First-principles data

Q: What does PBEsol give for substitutional Se on the Te site (next to 4 Ba and 2 La) in BaLaTe$_2$ (barium lanthanum telluride) in P4/mmm, no. 123 (1 of 16 replaced)?
A: The substitution energy is -0.62 eV.

Q: What does r2SCAN+D3(BJ)-ATM give for substitutional Mo on the Ti site in LaTiAlGe$_2$ (lanthanum titanium aluminum germanide) in I$\bar{4}$m2, no. 119 (1 of 5 replaced) (remark: doubtful: it includes the strain energy of another functional's geometry)?
A: The substitution energy is 1.29 eV.